Q: What does DFT-LDA give for Mo2VSnS8 (space group P-6m2) (remark: doubtful: it includes the strain energy of another functional's geometry)?
A: The enthalpy of formation is -0.86 eV atom⁻¹.

Q: What does DFT (PBE) give for CsRbLi4Cl6 (space group C2/m) (+0.5% biaxial strain in the (001) plane)?
A: The me* is 0.44 m_e.

Task: estimate the DFT (PBE) result for Cd2SeTe (space group P3m1) (-3% biaxial strain in the (0001) plane).
Answer: lowest ω_opt(Γ) (< 0 if imaginary) 28.95 cm-1

Q: What does PET-OMat-S (machine-learned potential) give for NiAgIn2 (space group C2/m)?
A: The enthalpy of formation is -0.05 eV atom⁻¹.